Hf2ZrS6 (hafnium zirconium sulfide) [C2/m, #12], two-dimensional crystal, 2 layers thick
functional: HSE06@PBE
ionization energy: 6.88 eV

GeSi3 [P2/m], (001) surface, 6.7 Å film, hydrogen-capped
functional: DFT (PBE)
ionization energy: 4.52 eV

InGaAsSb [R3m], (11-20) surface, 4.4 Å film
functional: DFT (PBE)
ionization energy: 4.98 eV

Mg3ZnO4 (magnesium zinc oxide) [R-3m, #166], (11-20) slab, 7.5 Å thin film
functional: DFT-LDA
ionization energy: 4.89 eV

(001)-oriented β-PtI2 surface [P21/c, #14], 6.7 Å thin film
functional: DFT-LDA
ionization energy: 5.48 eV

(11-20)-oriented Ca2SbBr surface [P-6m2, #187], 5.3 Å thin film
functional: HSE06@PBE
ionization energy: 4.57 eV

WSSe [P-3m1], sheet, 1 layer
functional: DFT-LDA
remark: doubtful
ionization energy: 5.74 eV

(010)-oriented TiGeO4 surface [Cmmm, #65], 6.4 Å thin film
functional: DFT-LDA
ionization energy: 8.18 eV

Ta2O5 (tantalum oxide) [Pmmn, #59], (010) slab, 13.1 Å thin film
functional: DFT (PBEsol)
ionization energy: 5.71 eV

(11-20)-oriented Si2GeSn surface [R3m, #160], 6.2-Å-thick slab passivated with hydrogen
functional: DFT (PBE)
ionization energy: 4.77 eV

(110)-oriented GeSiO4 surface [C2221, #20], 5.1 Å thin film
functional: PBE+D3
ionization energy: 8.37 eV

BiTeI, Si replacing Bi in a sheet, with 8.33% silicon and +0.75% equibiaxial strain in the sheet plane
functional: PBE+D3(BJ)
remark: doubtful
ionization energy: 5.20 eV

HfZrO4 (hafnium zirconium oxide) [P21, #4], (100) slab, 15.3 Å thin film
functional: HSE06@PBE
ionization energy: 8.42 eV

BiSbSTe2, sheet
functional: DFT (r2SCAN)
ionization energy: 5.41 eV

zinc-blende InP [F-43m], (110) surface, 14.5 Å film
functional: WC
ionization energy: 5.17 eV
lab value: ionisation energy 5.69 eV (zincblende, (110) face, 300 K, photoemission)

GeI2, two-dimensional crystal
functional: DFT (PBE)
ionization energy: 5.97 eV

monoclinic InSe [C2/m], sheet, 1 layer
functional: DFT-LDA
ionization energy: 5.60 eV

Bi2Sb2S3Te3 [Cm, #8], two-dimensional crystal, 1L nanosheet
functional: PBE+D3(BJ)
ionization energy: 5.22 eV

GaAl2As3 (gallium aluminum arsenide) [Imm2, #44], (100) slab, 8.0 Å thin film
functional: DFT (PBEsol)
ionization energy: 5.27 eV

BiSbS3, two-dimensional crystal
functional: DFT (r2SCAN)
ionization energy: 6.11 eV

LiCaAlF6 (lithium calcium aluminum fluoride) [P312, #149], (11-20) slab, 10.0 Å thin film
functional: PBE0@PBE
ionization energy: 10.71 eV

GaAl4Sb5 (gallium aluminum antimonide) [Imm2, #44], (100) slab, 6.5 Å thin film
functional: DFT (r2SCAN)
ionization energy: 5.08 eV

Mo4SeS5Te2, sheet
functional: DFT (PBEsol)
remark: doubtful
ionization energy: 5.38 eV

PtS2, neutral S-on-Pt antisite in a sheet, 36-atom cell
functional: LAK
ionization energy: 5.82 eV